{"compound": "Ga2AsSb", "space_group": "P-4m2", "system": "on the lattice of In2AsSb", "method": "vdW-DF-cx", "remark": "doubtful", "elastic stiffness constant C44 [GPa]": 25.90, "Poisson's ratio (Voigt–Reuss–Hill average)": 0.048, "longitudinal acoustic velocity (polycrystalline average) [km s⁻¹]": 3.358, "transverse sound velocity vt of the polycrystalline aggregate [km s⁻¹]": 2.314, "Debye temperature derived from elastic moduli [K]": 235.9}
{"compound": "CdCu2O3", "space_group": "#156", "method": "PET-OMat-S (machine-learned potential)", "elastic stiffness constant C44 [GPa]": 8.49, "Poisson's ratio (Voigt–Reuss–Hill average)": 0.435, "longitudinal acoustic velocity (polycrystalline average) [km s⁻¹]": 4.647, "transverse sound velocity vt of the polycrystalline aggregate [km s⁻¹]": 1.575, "Debye temperature derived from elastic moduli [K]": 225.6}
{"compound": "SnSi7C8", "space_group": "P3m1", "method": "SevenNet-0 (machine-learned potential)", "elastic stiffness constant C44 [GPa]": 99.25, "Poisson's ratio (Voigt–Reuss–Hill average)": 0.261, "Vickers hardness predicted by an empirical model [GPa]": 16.50, "longitudinal acoustic velocity (polycrystalline average) [km s⁻¹]": 9.419, "transverse sound velocity vt of the polycrystalline aggregate [km s⁻¹]": 5.354, "Debye temperature derived from elastic moduli [K]": 792.0}
{"compound": "ScAlO3", "space_group": "#160", "method": "SevenNet-0 (machine-learned potential)", "elastic stiffness constant C44 [GPa]": 115.2, "Poisson's ratio (Voigt–Reuss–Hill average)": 0.297, "longitudinal acoustic velocity (polycrystalline average) [km s⁻¹]": 9.056, "transverse sound velocity vt of the polycrystalline aggregate [km s⁻¹]": 4.864, "Debye temperature derived from elastic moduli [K]": 735.1, "measured": "ScAlO3 (perovskite, Pnma): longitudinal speed of sound 10.08 km/s (isotropic aggregate value), transverse speed of sound 5.72 km/s (isotropic aggregate value)"}